{"compound": "InGaSeTe", "space_group": "P63mc", "method": "rVV10", "remark": "doubtful: the gap is so narrow that the bands may be crossed or inverted", "calculated energy gap [eV]": 0.10}
{"compound": "Fr2HCl", "space_group": "R-3m", "system": "(11-20) surface, 14.2 Å film", "method": "HSEsol", "calculated energy gap [eV]": 3.23}
{"compound": "Sr₂Ir₂CuSi₃", "space_group": "Amm2", "method": "r2SCAN meta-GGA", "calculated energy gap [eV]": 0.00}
{"compound": "BaCaAg₂Zn₂", "space_group": "P-3m1", "method": "r2SCAN+SOC", "calculated energy gap [eV]": 0.00}
{"compound": "HfSnS₄", "space_group": "P2₁/m", "system": "atomically thin sheet, 2L", "method": "r2SCAN+D3(BJ)", "calculated energy gap [eV]": 1.67}
{"compound": "Pb₄S₇O", "space_group": "R3", "method": "HSE06 hybrid DFT", "calculated energy gap [eV]": 0.00}
{"compound": "Hf₃Si₂", "space_group": "P4/mbm", "method": "GAM", "calculated energy gap [eV]": 0.00}
{"compound": "CaZrV₂O₈ (1 0 0)", "space_group": "I-4m2", "system": "7.0 Å thick film", "method": "HISS+SOC", "calculated energy gap [eV]": 5.13}